Computed values

| compound | symmetry | case | theory | remark | formation energy E_f [eV] |
|---|---|---|---|---|---|
| tetragonal Ga3P2Sb | I-4m2, tetragonal | Sb_P^{0} center, 30-atom simulation cell, with respect to the elemental phases | PET-OMat-S (machine-learned potential) | - | 0.61 |
| rhombohedral BiSnSbTe4 | R3m, rhombohedral | V_Te^{0} center (next to 3 Sb and 3 Sn), 28-atom simulation cell, with respect to the elemental phases | DFT (LDA) | doubtful: it includes the strain energy of another functional's geometry | 2.31 |